First-principles data

Task: estimate the transition-state theory on HSE06-D3(BJ)//r2SCAN+rVV10 result for the reaction Mo(CO)3(cht·H)* + H2 → Mo(CO)2(cht·H)(H2)* + CO on amorphous SiO2 with 4.1 OH per nm², carrying the product of O-H* + Mo(cht)(CO)3 → O-Mo(CO)3(cht·H)* (1.45 nm² supercell, gas pressure 10 Pa) (remark: not checked against measurements; from a constrained structure, not a true saddle; one patch of a glass that a learned potential made; the slab has a lower form; with estimated vibrations).
Answer: log10 of the net rate per site in s⁻¹, ignoring competing reactions (150 °C) -10.5, log10 of the net rate per site in s⁻¹, ignoring competing reactions (250 °C) -8.1, log10 of the net rate per site in s⁻¹, ignoring competing reactions (350 °C) -6.4 and log10 of the net rate per site in s⁻¹, ignoring competing reactions (450 °C) -5.3

Q: What does transition-state theory on optB88-vdW//r2SCAN+rVV10 give for the reaction ZrCp(NMe2)3 → ZrC11H23N3* (in which the surface's N-Si bond parts; ZrCp(NMe2)3 = (cyclopentadienyl)tris(dimethylamido)zirconium) on amorphous Si3N4 with 4.3 NH2 and 4.3 NH per nm² (1.16 nm² cell, gas at 10 Pa) (remark: r2SCAN+rVV10 missed its lab check on sticking probabilities; its edge-sharing tetrahedra may be unusually reactive; one patch of a glass that a learned potential made; other bonds change too; the slab has a lower form; with estimated vibrations)?
A: The log10 of the net rate per site in s⁻¹, ignoring competing reactions (150 °C) is -9.1, the log10 of the net rate per site in s⁻¹, ignoring competing reactions (250 °C) is -8.1, the log10 of the net rate per site in s⁻¹, ignoring competing reactions (350 °C) is -7.5 and the log10 of the net rate per site in s⁻¹, ignoring competing reactions (450 °C) is -7.0.

Task: estimate the transition-state theory on optB88-vdW//r2SCAN+rVV10 result for the reaction Ta(NMe2)5 → C10H29N5Ta* + H* (by C-H scission; Ta(NMe2)5 = pentakis(dimethylamido)tantalum) at a full inhibitor layer of acetic acid (bound by AcOH → C2H3O2* + ½ H2; 7.6 per nm²) on pristine Ru(0001) (1.57 nm² supercell, gas pressure 10 Pa) (remark: not checked against measurements; from a constrained structure, not a true saddle; the final products' energy is unknown; the inhibitors move aside, over an unknown barrier; with estimated vibrations).
Answer: log10 of the net rate per site in s⁻¹, ignoring competing reactions (150 °C) -55.8, log10 of the net rate per site in s⁻¹, ignoring competing reactions (250 °C) -46.3 and log10 of the net rate per site in s⁻¹, ignoring competing reactions (350 °C) -39.9

Q: What does transition-state theory on optB88-vdW//r2SCAN+rVV10 give for the reaction [C2H3O2]* + Ru(EtCp)2 → EtCp* + [C2H3O2]Ru(EtCp)* (Ru(EtCp)2 = bis(ethylcyclopentadienyl)ruthenium) at a full inhibitor layer of acetic acid (bound by AcOH + OH* → C2H3O2* + H2O; 5.4 per nm²) on amorphous Al2O3 with 7.2×10¹⁴ OH/cm² (1.11 nm² supercell, gas pressure 10 Pa) (remark: not checked against measurements; crowded by its periodic images; from a constrained structure, not a true saddle; one patch of a glass that a learned potential made; the final products' energy is unknown; the reference layer relaxed to a lower form; the slab has a lower form; with estimated vibrations)?
A: The log10 of the net rate per site in s⁻¹, ignoring competing reactions (150 °C) is -51.6, the log10 of the net rate per site in s⁻¹, ignoring competing reactions (250 °C) is -42.2 and the log10 of the net rate per site in s⁻¹, ignoring competing reactions (350 °C) is -35.8.

Task: estimate the transition-state theory on r2SCAN+rVV10 result for the reaction SiH2I2 → SiH2I* + I* at a full inhibitor layer of aniline (bound by aniline → C6H6N* + ½ H2; 5.4 per nm²) on pristine Cu(111) (1.48 nm² supercell, gas pressure 10 Pa) (remark: not checked against measurements; from a constrained structure, not a true saddle; the final products' energy is unknown; with estimated vibrations).
Answer: log10 of the net rate per site in s⁻¹, ignoring competing reactions (250 °C) -29.1, log10 of the net rate per site in s⁻¹, ignoring competing reactions (400 °C) -22.4 and log10 of the net rate per site in s⁻¹, ignoring competing reactions (550 °C) -18.1

Task: estimate the transition-state theory on optB88-vdW//r2SCAN+rVV10 result for the reaction O-H* + Hf(MeCp)2Me(OMe) → O-Hf(MeCp)2(OMe)* + CH4 (Hf(MeCp)2Me(OMe) = methoxo(methyl)bis(methylcyclopentadienyl)hafnium) at a full inhibitor layer of butylphosphonic acid (bound by BuPO3H2 + OH* → PC4H10O3* + H2O; 3.3 per nm²), less one molecule per cell, on amorphous HfO2 with 6.7×10¹⁴ OH/cm² (1.19 nm² supercell, gas pressure 10 Pa) (remark: not checked against measurements; a product has no bond to the surface, and might desorb; a surface atom is drawn up, over an unknown barrier; an unconfirmed saddle; one patch of a glass that a learned potential made; the separated products may be too high; with estimated vibrations).
Answer: log10 of the net rate per site in s⁻¹, ignoring competing reactions (150 °C) 1.2, log10 of the net rate per site in s⁻¹, ignoring competing reactions (250 °C) 1.9 and log10 of the net rate per site in s⁻¹, ignoring competing reactions (350 °C) 1.1

Q: What does transition-state theory on rev-vdW-DF2//r2SCAN+rVV10 give for the reaction O-H* + Ru(EtCp)(NC4H4) → O-Ru(NC4H4)* + EtCpH (Ru(EtCp)(NC4H4) = (ethylcyclopentadienyl)(pyrrolyl)ruthenium) on amorphous MoO3 with 4.1 × 10¹⁴ OH/cm² (model of Mo native oxide) (1.46 nm² supercell, gas pressure 10 Pa) (remark: this method missed its lab check on sticking probabilities; one patch of a glass that a learned potential made; with estimated vibrations)?
A: The log10 of the net rate per site in s⁻¹, ignoring competing reactions (150 °C) is -7.8, the log10 of the net rate per site in s⁻¹, ignoring competing reactions (250 °C) is -5.5, the log10 of the net rate per site in s⁻¹, ignoring competing reactions (350 °C) is -4.5 and the log10 of the net rate per site in s⁻¹, ignoring competing reactions (450 °C) is -4.0.

Task: estimate the transition-state theory on optB88-vdW//r2SCAN+rVV10 result for the reaction Si(nPr)(OMe)3 → Si(nPr)(OMe)2* + OMe* (Si(nPr)(OMe)3 = trimethoxy(propyl)silane) on bare W(110) (1.13 nm² cell, gas at 10 Pa) (remark: r2SCAN+rVV10 missed its lab check on sticking probabilities; the adsorbed molecule has a nearly broken bond).
Answer: log10 of the net rate per site in s⁻¹, ignoring competing reactions (150 °C) 4.3, log10 of the net rate per site in s⁻¹, ignoring competing reactions (250 °C) 4.3, log10 of the net rate per site in s⁻¹, ignoring competing reactions (350 °C) 4.0 and log10 of the net rate per site in s⁻¹, ignoring competing reactions (450 °C) 1.6

Q: What does transition-state theory on r2SCAN+rVV10 give for the reaction MoO2Cl2 → MoOCl2* + O* at a full inhibitor layer of methanethiol (bound by MeSH → CH3S* + ½ H2; 7.8 per nm²) on pristine Mo(110) (1.54 nm² supercell, gas pressure 10 Pa) (remark: not checked against measurements; from a constrained structure, not a true saddle; the adsorbed precursor is ionized, so this holds only at about one per cell; the product can fall back, so it assumes a further step that takes 1 s; the top may be a constrained point on the way into the layer; with estimated vibrations)?
A: The log10 of the net rate per site in s⁻¹, ignoring competing reactions (250 °C) is 2.7, the log10 of the net rate per site in s⁻¹, ignoring competing reactions (400 °C) is -0.2 and the log10 of the net rate per site in s⁻¹, ignoring competing reactions (550 °C) is -2.7.

Q: What does transition-state theory on r2SCAN+rVV10 give for the reaction benzaldehyde → C7H5O* + H* (by C-H scission, with the H going to the surface's N) on bare TiN(100) slab (1.16 nm² supercell, gas pressure 10 Pa) (remark: this method missed its lab check on sticking probabilities; the product can fall back, so it assumes a further step that takes 1 s; with estimated vibrations)?
A: The log10 of the net rate per site in s⁻¹, ignoring competing reactions (150 °C) is -24.7, the log10 of the net rate per site in s⁻¹, ignoring competing reactions (250 °C) is -20.0, the log10 of the net rate per site in s⁻¹, ignoring competing reactions (350 °C) is -16.8 and the log10 of the net rate per site in s⁻¹, ignoring competing reactions (450 °C) is -14.5.